Calculated properties

Sc3Zn4Si2 (P-62m, no. 189) by PET-OMAD-S (machine-learned potential) -> stiffness matrix element C44 85.99 GPa, polycrystalline Poisson's ratio ν (Hill average) 0.230, longitudinal acoustic velocity (polycrystalline average) 5.929 km/s, polycrystalline transverse sound velocity 3.513 km/s, Debye temperature derived from elastic moduli 458.6 K
PbGa2 (I4/mmm) by PET-OMat-S (machine-learned potential) -> stiffness matrix element C44 10.46 GPa, polycrystalline Poisson's ratio ν (Hill average) 0.373, longitudinal acoustic velocity (polycrystalline average) 2.433 km/s, polycrystalline transverse sound velocity 1.097 km/s, Debye temperature derived from elastic moduli 128.3 K
NbRu2Li (Fm-3m, no. 225) by DFT (PBEsol) -> stiffness matrix element C44 67.22 GPa, polycrystalline Poisson's ratio ν (Hill average) 0.347, longitudinal acoustic velocity (polycrystalline average) 5.644 km/s, polycrystalline transverse sound velocity 2.728 km/s, Debye temperature derived from elastic moduli 381.1 K
Ga3B5N7P (P3m1, no. 156) by SevenNet-0 (machine-learned potential) -> stiffness matrix element C44 65.81 GPa, polycrystalline Poisson's ratio ν (Hill average) 0.325, longitudinal acoustic velocity (polycrystalline average) 8.027 km/s, polycrystalline transverse sound velocity 4.087 km/s, Debye temperature derived from elastic moduli 664.1 K
FeNbF6 (Fm-3m) by rVV10 -> stiffness matrix element C44 11.74 GPa, largest single-site spin moment (m_max) 3.473 μB, polycrystalline Poisson's ratio ν (Hill average) 0.369, longitudinal acoustic velocity (polycrystalline average) 5.835 km/s, polycrystalline transverse sound velocity 2.661 km/s, Debye temperature derived from elastic moduli 350.3 K
ordered Cd0.6Zn0.4Se (I-4m2, no. 119) by Stillinger-Weber (force field) -> stiffness matrix element C44 31.44 GPa, polycrystalline Poisson's ratio ν (Hill average) 0.282, longitudinal acoustic velocity (polycrystalline average) 4.181 km/s, polycrystalline transverse sound velocity 2.304 km/s, Debye temperature derived from elastic moduli 259.4 K
Nb3Ru4Ti (I4/mmm) by PET-OMat-S (machine-learned potential) -> stiffness matrix element C44 69.37 GPa, polycrystalline Poisson's ratio ν (Hill average) 0.353, longitudinal acoustic velocity (polycrystalline average) 5.726 km/s, polycrystalline transverse sound velocity 2.727 km/s, Debye temperature derived from elastic moduli 364.2 K
MgPd3Cu2 (P-3m1) by PET-OMAD-S (machine-learned potential) -> stiffness matrix element C44 40.62 GPa, polycrystalline Poisson's ratio ν (Hill average) 0.357, longitudinal acoustic velocity (polycrystalline average) 4.637 km/s, polycrystalline transverse sound velocity 2.189 km/s, Debye temperature derived from elastic moduli 306.8 K
Ni5AgIn9 (P31m, no. 157) by MACE-MPA-0 (machine-learned potential) -> stiffness matrix element C44 37.30 GPa, polycrystalline Poisson's ratio ν (Hill average) 0.305, longitudinal acoustic velocity (polycrystalline average) 3.997 km/s, polycrystalline transverse sound velocity 2.118 km/s, Debye temperature derived from elastic moduli 263.9 K
Ta8N (P42/mnm, no. 136) by PET-OMat-S (machine-learned potential) -> stiffness matrix element C44 74.59 GPa, polycrystalline Poisson's ratio ν (Hill average) 0.351, longitudinal acoustic velocity (polycrystalline average) 4.325 km/s, polycrystalline transverse sound velocity 2.073 km/s, Debye temperature derived from elastic moduli 270.8 K
Mn7Ru (Im-3m, no. 229) by DFT (PBEsol) -> stiffness matrix element C44 136.6 GPa, largest single-site spin moment (m_max) 2.255 μB, polycrystalline Poisson's ratio ν (Hill average) 0.349
D022-MgAl3 (I4/mmm, no. 139) by PET-OMat-S (machine-learned potential) -> stiffness matrix element C44 31.54 GPa, polycrystalline Poisson's ratio ν (Hill average) 0.289, longitudinal acoustic velocity (polycrystalline average) 6.450 km/s, polycrystalline transverse sound velocity 3.512 km/s, Debye temperature derived from elastic moduli 446.9 K
TiSiSe (P4/nmm) by DFT (PBEsol) -> stiffness matrix element C44 95.44 GPa, polycrystalline Poisson's ratio ν (Hill average) 0.209, longitudinal acoustic velocity (polycrystalline average) 6.632 km/s, polycrystalline transverse sound velocity 4.021 km/s, Debye temperature derived from elastic moduli 527.7 K
Hg4S2SeTe (P-4m2, no. 115) by DFT (PBEsol) -> stiffness matrix element C44 16.52 GPa, polycrystalline Poisson's ratio ν (Hill average) 0.385, longitudinal acoustic velocity (polycrystalline average) 2.991 km/s, polycrystalline transverse sound velocity 1.295 km/s, Debye temperature derived from elastic moduli 142.4 K
Cu5Al3 (P3m1, no. 156) by DFT (PBEsol) -> stiffness matrix element C44 45.91 GPa, polycrystalline Poisson's ratio ν (Hill average) 0.351, longitudinal acoustic velocity (polycrystalline average) 5.322 km/s, polycrystalline transverse sound velocity 2.550 km/s, Debye temperature derived from elastic moduli 364.1 K
CuInSiTe4 (I-4, no. 82) by MACE-MPA-0 (machine-learned potential) -> stiffness matrix element C44 20.53 GPa, polycrystalline Poisson's ratio ν (Hill average) 0.280, longitudinal acoustic velocity (polycrystalline average) 2.967 km/s, polycrystalline transverse sound velocity 1.640 km/s, Debye temperature derived from elastic moduli 170.8 K